- BaLaCuZnSi2 (P3m1, No. 156): r²SCAN bulk modulus 63 GPa
- CaBi2Se4 (R-3m, No. 166): r2SCAN+rVV10 net moment 0.00 μB per atom
- NaCo4Al2Te2 (P4/mmm, No. 123): r²SCAN net moment 0.00 μB per atom
- Cu2GeTe3 (Cc): r2SCAN+rVV10 volume 26.4 Å³ per atom
- Cs3Sc8Th3Se16 (R-3m, No. 166): r²SCAN shear modulus 27 GPa, Young's modulus 68 GPa
- Li12Cu5MgAl15Se7S25 (P1), neutral Al vacancy: r²SCAN (remark: unsure) change of the net moment by a vacancy 0.00 μB
- TlLa2O2 (I4/mmm, No. 139): PBEsol largest atomic moment 0.38 μB, magnetisation 0.00 T, size of the spin polarisation at Fermi level 0.00 %, lead of parallel spins over the best other order -5 meV per magnetic atom
- Sc2Hf5Zr3C5N5 (P2/c, No. 13): r²SCAN volume 12.2 Å³ per atom